DFT results

compound & symmetry & theory & current spin polarisation (positive for majority spin) [%] \\
\hline
Co1 Ga8 V1 & Pm$\bar{3}$m & DFT-r2SCAN & 0.0 \\